Calculations on IrWO4 (Cmmm) (at 5 GPa) with LDA yield an average DOS within approximately ±0.2 eV of the Fermi level of 0.269 states/eV per atom.